DFT results

Calculations on Pb4SSeTe2 (Fmmm) with r2SCAN meta-GGA yield a formation energy per atom of -0.57 eV atom⁻¹.
Calculations on Cd<sub>3</sub>N<sub>2</sub> (C2/m, #12) with DFT (PBEsol) yield a formation energy per atom of 0.54 eV atom⁻¹. Measurements on Cd3N2 (Sc2O3 type, Ia-3) find a formation enthalpy of 38.6 kcal/mol (298 K).
Calculations on Cd<sub>3</sub>GeTe<sub>4</sub> (Pm-3m, #221) with DFT (PBEsol) yield a lowest Γ-point phonon frequency excluding acoustic modes (imaginary reported as negative) of -65.85 cm⁻¹.
Calculations on Ga<sub>3</sub>Sn<sub>5</sub> (Pmmm, #47) with DFT (PBEsol) (remark: doubtful: it relaxed to a cell whose proportions differ from the given one's by over 8%) yield an average volume per atom of 23.3 Å³/atom.